crystal; system; theory; remark; result
Mo segregant at the N-terminated Rh(111)/TiN(111) coincidence interface; solute coverage 1 atom per 1.00 nm², 16:13 coincidence cell, 13.9° rotation, TiN strained -0.4% and -0.4%; r2SCAN; "not checked against measurements; an idealized interface, with no sites tried inside the TiN; the host has moments that may be an artifact"; free-surface segregation energy from a substitutional site in bulk Rh (negative if bound) (solute on the Rh fracture surface) -0.30 eV
Sn at the Σ9 (221)[1-10] symmetric tilt grain boundary in fcc Rh; one solute atom per 0.87 nm²; r2SCAN; "not checked against measurements; the host has moments that may be an artifact"; free-surface segregation energy from a substitutional site in bulk Rh (negative if bound) (solute left where the cleavage finds it) -1.20 eV